Simulation summary

HSE06 predicts that the (101) surface of Hf5Fe4Pd (space group P4/mmm) (12.1 Å film) has a calculated band gap of 0.00 eV. HSE06 gives the (010) facet of LaAuS2 (space group No. 12) (11.5 Å thick film) a calculated band gap of 2.42 eV. HSE06 gives the (001) facet of perovskite ScVO3 (7.5 Å thick film) a calculated band gap of 2.38 eV. HSE06 predicts that the (11-20) facet of HfPdNiAl (space group No. 187) (8.3 Å thick film) has a calculated band gap of 0.00 eV.